With SevenNet-0+D3(BJ) (machine-learned potential), we obtain for titania (space group P6_222) (starting from the P6222 structure) an energy relative to the P63/mmc structure of -30.80 meV/atom. With DFT (r2SCAN), we obtain for zinc blende mercuric telluride an energy relative to the P63/mmc structure of -143.0 meV/atom. With RPA@r2SCAN, we obtain for palladium monotelluride (space group Fm-3m) an energy relative to the P63/mmc structure of 63.50 meV/atom. With SCAN, we obtain for CaCuAs (space group I41md) (remark: doubtful: it includes the strain energy of another functional's geometry) an energy relative to the P63/mmc structure of 63.92 meV/atom.